Computed values

formula	symmetry	method	atomic volume [Å3/atom]
HfPd4AuZn2	R-3m	DFT-PBE	16.1